Simulation summary

RuSi15C16 (Cm) by r2SCAN => bulk modulus 226 GPa
intermetallic La3Ac (I4/mmm) by r2SCAN => bulk modulus 23 GPa
barium iron tantalum oxide Ba4FeTaO8 (Cmmm) by r2SCAN => bulk modulus 109 GPa
Mn2As2O7 (C2/m) by r2SCAN+U => bulk modulus 112 GPa
LaRh5Si2 (Immm) by r2SCAN => bulk modulus 179 GPa
intermetallic Y2PtSn (P21/m) by r2SCAN => bulk modulus 82 GPa
niobium rhenium silicide NbReSi (P-62m) by r2SCAN => bulk modulus 262 GPa
Ag2PbHgSeS3 (Cm) by r2SCAN+rVV10 => bulk modulus 49 GPa
LaCuSbO (P4/nmm) by r2SCAN => bulk modulus 70 GPa
RaBa(O2)2 (Cmmm) by r2SCAN+rVV10 => bulk modulus 79 GPa
lithium strontium niobium oxide LiSr2Nb3O10 (I-4m2) by r2SCAN => bulk modulus 86 GPa
In5As3Se3 (Cm) by r2SCAN => bulk modulus 37 GPa
SiS4O14 (P21/c) by r2SCAN => bulk modulus 4 GPa
Sc4SnO (C2/c) by r2SCAN => bulk modulus 81 GPa
intermetallic CaPdIn (Pnma) by r2SCAN => bulk modulus 68 GPa
intermetallic NbW3 (Fm-3m) by r2SCAN => bulk modulus 284 GPa
copper cadmium indium sulfide CuCd2InS4 (I-42m) by r2SCAN+rVV10 => bulk modulus 69 GPa
MgMnTe2 (R3m) by r2SCAN+rVV10 => bulk modulus 41 GPa
Tl4As2S5 (Cm) by r2SCAN+rVV10 => bulk modulus 22 GPa
Hf36ZnSi17C18 (P-6m2) by r2SCAN => bulk modulus 169 GPa
Sr4Zn3Al (Pmm2) by r2SCAN => bulk modulus 28 GPa
intermetallic LiHf2Re (Fm-3m) by r2SCAN => bulk modulus 144 GPa
lithium scandium chloride Li3ScCl6 (C2) by r2SCAN => bulk modulus 21 GPa
niobium aluminum carbide Nb3AlC2 (P63/mmc) by r2SCAN+rVV10 => bulk modulus 217 GPa
SrCoAsH (P4/nmm) by r2SCAN => bulk modulus 63 GPa
AlZr4N3 (P63/mmc) by r2SCAN+rVV10 => bulk modulus 193 GPa
Zr2Ti3Ge4 (P21/c) by r2SCAN => bulk modulus 141 GPa
barium zirconium sulfide Ba2Zr3S8 (C2/m) by r2SCAN+rVV10 => bulk modulus 53 GPa
CaBi6O4(PO4)4 (P-1) by r2SCAN+rVV10 => bulk modulus 77 GPa
silver cadmium aluminum telluride AgCdAlTe3 (Cm) by r2SCAN+rVV10 => bulk modulus 47 GPa
Fe2Co2Ge (R-3m) by r2SCAN => bulk modulus 200 GPa
TiAs4O12 (Pbcn) by r2SCAN => bulk modulus 19 GPa